- Lu-doped wurtzite GaN with Lu on 33.3% of cation sites, (0001) film, +2% epitaxial strain, one Ga32Lu16N48 SQS supercell: r2SCAN+rVV10 mean Bader charge of Ga 1.62 e, mean Bader charge of Lu 1.95 e, mean Bader charge of N -1.73 e
- layered hexagonal GaN alloyed with Sr and Sn (4.17% and 4.17% of the cation sublattice, respectively), flat layers imposed, 0 GPa, Ga44Sr2Sn2N48 quasirandom supercell, single configuration: r2SCAN+rVV10 mean Bader charge of Ga 1.69 e, mean Bader charge of Sr 1.41 e, mean Bader charge of Sn 2.14 e, mean Bader charge of N -1.70 e
- magnesium and molybdenum co-doped GaN, rocksalt phase, at 25% and 8.33% of the cation sites, respectively, 0 GPa, Ga32Mg12Mo4N48 quasirandom supercell, single configuration: r2SCAN+rVV10 mean Bader charge of Ga 1.73 e, mean Bader charge of Mg 1.72 e, mean Bader charge of Mo 2.32 e, mean Bader charge of N -1.77 e
- layered hexagonal GaN alloyed with Sr and Sn (16.7% and 16.7% of the cation sublattice, respectively), flat layers imposed, 0 GPa, Ga32Sr8Sn8N48 quasirandom supercell, single configuration: r2SCAN+rVV10 mean Bader charge of Ga 1.62 e, mean Bader charge of Sr 1.44 e, mean Bader charge of Sn 2.04 e, mean Bader charge of N -1.66 e